NaRb2P (P6_3/mmc, #194), (10-10) facet, slab thickness = 13.7 Å by BLYP => EA 1.15 eV
BiSrBaAt (R3m, #160), (11-20) facet, slab thickness = 10.0 Å by HSE06 hybrid DFT => EA 2.58 eV
PbCs2Br4 (C2/m, #12), (100) facet, slab thickness = 6.2 Å by TASK => EA 0.66 eV
Sn2SiGe3 (I-4m2, #119), (100) facet, H-capped slab of thickness 8.4 Å by r2SCAN meta-GGA => EA 3.63 eV
SnSr5Se6 (C2/m, #12), (010) facet, slab thickness = 6.5 Å by r2SCAN meta-GGA => EA 2.15 eV
Ca2ZnO3 (Immm), (010) surface, 14.0 Å film by DFT (PBEsol) => EA 1.73 eV
SnAlBaH, thin (11-20)-oriented layer, ~11 Å thick, indexed on the ordered crystal's axes by HSE06 hybrid DFT => EA 3.39 eV
Ti2Sr2AsSbOF2 (I4mm, #107), (100) facet, slab thickness = 8.1 Å by r2SCAN meta-GGA => EA 2.45 eV